vdW-DF2 run on CF adsorbed on bare Ir(111), coverage 0.98 per nm², intact finished: shortest bond from adsorbate C to surface Ir = 2.05 angstrom
PBEsol on r2SCAN+rVV10 geometries run on shorted metal-ferroelectric-metal structure of Pca2_1 Hf0.5Zr0.5O2(001) with Mo(110) as top and bottom electrodes, 8 cation planes thick, ordered alloy, bcc Mo strained to fit the film, abrupt single-domain model, polarization counted from cubic fluorite, with 1/2 O removed for each outermost cation at its top interface (remark: not checked against measurements) finished: Δ[(φn,top + φn,bottom)/2] between polarization states (up − down) = -0.16 eV, Eup − E_down per unit area = 0.16 J/m²
LAK on r2SCAN geometries run on a-InGaZnO4 obtained at a quenching rate of 3 K ps⁻¹, Ga atom (bonded to 4 O; 3.48 Å from the defect) at an O vacancy (charge +2; the missing O was bonded to 3 In; nearest metals In at 1.9 Å, In at 2.3 Å, In at 2.3 Å, Ga at 3.0 Å and Ga at 3.5 Å) (remark: such values missed their lab check; a learned potential made the glass) finished: C_Q(⁷¹Ga) = 10.3 MHz
r²SCAN run on aluminum substituting for silicon at the Σ5 (310)[001] symmetric tilt grain boundary in fluorite CoSi2, most stable site, one solute atom per 0.89 nm² finished: minimum Al-Co distance from the solute = 2.46 angstrom, minimum Al-Si distance from the solute = 2.55 angstrom, net Bader charge of the Al solute = 2.09 e, Voronoi volume of the Al solute = 15.1 Å3
r2SCAN ΔSCF run on Si-I, (F(i) + O(i)) complex, charge -1, atom: F with 1 Si at 1.84 Å and 1 O at 2.38 Å, part of the defect (remark: such values missed their lab check, which had only other elements; one k-point can split like atoms by about 0.3 eV) finished: F 1s core-level binding energy shift relative to interstitial F in charge state +1 = -4.37 eV, F 1s initial-state CLS vs. F_i (q = +1) = -3.86 eV, final-state screening term in ΔEB(F 1s) relative to F_i(q = +1) = -0.51 eV
PBE0-D3(BJ)//ωB97X-D3(BJ) run on gas-phase dissociative ionization e⁻ + TiF4(thf) → TiF4⁺ + THF + 2 e⁻, thf: tetrahydrofuran (remark: not checked against measurements) finished: thermodynamic threshold (T = 0 K) = 14.98 eV
r²SCAN run on amorphous In-Zn-O with In:Zn = 1:2, Zn atom (bonded to 5 O; 3.65 Å from the defect) at an O vacancy (charge 0; the missing O was bonded to 2 In and 2 Zn; nearest metals Zn at 1.7 Å, In at 1.8 Å, In at 2.1 Å, Zn at 2.9 Å and Zn at 3.5 Å) (remark: such values missed their lab check; a learned potential made the glass; it may ionize in a larger cell) finished: ⁶⁷Zn quadrupolar coupling constant C_Q = -16.0 MHz, electric field gradient asymmetry parameter = 0.13
r2SCAN-D4//ωB97X-D3(BJ) run on the gas-phase dissociative electron attachment e⁻ + SnMe3(NCO) → SnMe2(NCO)⁻ + CH3 (remark: not checked against measurements) finished: thermodynamic threshold (T = 0 K) = 0.32 eV